DFT results

zinc blende ZnS (F-43m, No. 216), (V(Zn) + V(Zn)) complex, charge state -2 | r²SCAN (remark: such values missed their lab check, which had only other elements) | initial-state S 2p core-level shift ΔE_B with respect to the perfect crystal for the atom at 1.7 Å from the defect centre -0.02 eV | S 2p ΔBE (initial state, defective minus perfect crystal, 2-atom average at 2.9 Å from the defect center) -1.72 eV | S 2p ΔBE (initial state, defective minus perfect crystal, 2-atom average at 3.0 Å from the defect center) -1.69 eV | Zn 2p ΔBE (initial state, defective minus perfect crystal, 2-atom average at 3.2 Å from the defect center) -1.25 eV | Zn 2p ΔBE (initial state, defective minus perfect crystal, 2-atom average at 3.3 Å from the defect center) -0.61 eV | initial-state S 2p core-level shift ΔE_B with respect to the perfect crystal for the atom at 3.4 Å from the defect centre 0.11 eV
2H-MoS₂, (V(Mo) + Hᵢ) complex, 2H polytype, experimental lattice constants, charge state -3 | r²SCAN (remark: such values missed their lab check, which had only other elements; an unsure alignment) | mean S 2p BE shift vs. defect-free bulk in the initial-state approximation (2 atoms 4.0 Å from the defect centre, lower-valued of 2 groups at this distance) -2.16 eV | sulfur 2p initial-state chemical shift in binding energy, referenced to the perfect lattice and averaged over the 2 atoms in the higher-valued of 2 distinct sets lying 4.0 Å from the centre of the defect -0.41 eV | Mo 3d ΔBE (initial state, defective minus perfect crystal, 2-atom average at 4.6 Å from the defect center) -1.21 eV